Simulation summary

At the HSE06+D3(BJ) level, an O vacancy near the interface of amorphous Al2O3 on monolayer WSe2 (1.7 Å into the amorphous Al2O3 from interface 1, total charge +2, reaction: H in the O vacancy + H on a nearby anion → the vacancy + H2) (remark: one path at one site in one model; the vacancy has moved by the end; may include a change elsewhere in the stack; the reactants have a lower arrangement; not checked against measurements) shows a reaction energy ΔEr (EFS − EIS) of -1.02 eV.
At the ωB97M-V/C-PCM//B3LYP-D4 level, the H3PO4-induced splitting of the Si–N bond in a water-solvated silicon nitride cluster (Si(OH)3-NHSiH3) (no explicit water beyond the model, etchant concentration 1 mol·L⁻¹, associative mechanism) (remark: this method missed its lab check; the change with temperature is unreliable; ωB97M-V's Si-N barriers are far below those from measured etch rates) shows a common logarithm of the transition-state theory (TST) rate per bond per second in 1 molar etchant at 80 °C of 6.3 and a common logarithm of the transition-state theory (TST) rate per bond per second in 1 molar etchant at 160 °C of 5.8.
At the PBEsol ΔSCF on r²SCAN+rVV10 geometries level, a C atom (in C5H7O2; bonded to H and 2 C, and to Ir of the surface) of the adsorbed product of the step Cu(acac)2 → Cu(acac)* + acac* on bare Ir(111) (coverage 0.98 per nm²) (remark: its lab check passed, but had no case like this; the product may have lower forms) shows a C 1s binding energy (referenced to the Fermi level, calibrated to one measured line) of 284.28 eV.
According to rev-vdW-DF2 on r²SCAN+rVV10 geometries, one triplet O2 molecule in amorphous phase of ZrO2 (at the bottleneck in one periodic cell, closest contact 2.12 Å between O of the gas and Zr of the glass, opening centred 1.53 Å from the nearest atom of the undisturbed structure) (remark: not checked against measurements; a learned potential made the glass; bonds of the glass change; the search can miss sites where the gas takes an electron or reacts; for the intact gas, which may also react with the glass; the gas reacts beyond the saddle; a lower path may be missing; the gas is partly an ion, which semilocal DFT favours; some of the gas's spin passes to the glass) has a diffusion barrier (highest point on the lowest-barrier path through the glass, relative to the lowest-energy site) of 3.29 eV.
At the optB88-vdW on rev-vdW-DF2 geometries level, an ordered monolayer of the phosphonic acid C11H25O4P (R-PO(OH)2 → RPO3H* + ½ H2, R = 11-hydroxyundecyl) on clean NiAl(110) (areal density 3.46 nm⁻², 2-molecule supercell) (remark: this kind of calculation missed its lab check; such changes were mostly too negative; noisy by about 0.05 eV) shows a work-function modification Δϕ due to the coating of -1.20 eV.
At the r2SCAN meta-GGA level, a defect pair of a missing O atom and substitutional Nb on the Hf site (v(O)–Nb(Hf)) in monoclinic hafnium oxide (q = +1, 4-fold coordinated O site, host O–Hf bond lengths 2.14–2.25 Å) (remark: the vacancy's electrons may be shared out unevenly) shows an atoms-in-molecules (AIM) charge of one hafnium atom 3.7 Å from the defect's center of 2.65 e, an atoms-in-molecules (AIM) charge of one hafnium atom 3.8 Å from the defect's center of 2.66 e and an atoms-in-molecules (AIM) charge of one oxygen atom 3.8 Å from the defect's center of -1.30 e.
At the r²SCAN+rVV10 level, a short-circuited RuO2(100)/Hf0.5Zr0.5O2(001)/RuO2(100) capacitor with a polar Pca2_1 film and O-terminated electrodes (8 cation planes thick, ordered alloy, rutile RuO2 strained to fit the film, abrupt single-domain model, polarization counted from cubic fluorite, with 1 O added for each outermost cation at its top interface, polarized toward the top interface, at the interface that the polarization points away from) (remark: not checked against measurements) shows a d_int (last cation plane of the film to first plane of the electrode) of 1.76 angstrom, a rumpling of the electrode's first atomic plane of 0.27 angstrom, an electrode Bader charge (half nearest the interface) of -0.24 e/nm², an average Bader charge of the film's outermost O atoms of -0.97 e and a maximum height of the film's O atoms above its outermost cation plane of 1.59 angstrom.
According to r²SCAN-D4/SMD//B3LYP-D4 with no outer waters, the aqueous conversion of [Mn(C2H4NO2)2(H2O)2] (distorted octahedral, sextet, ligand bound by 2 amine N and 2 carboxyl O) to [Mn(C2H4NO2)2(H2O)] (trigonal bipyramidal, sextet, ligand bound by 2 amine N and 2 carboxyl O) (balanced by liquid water; ligand, in any protonation state: glycinate) (remark: not checked against measurements) has a standard Gibbs free energy change at 25 °C of 5.5 kJ mol⁻¹.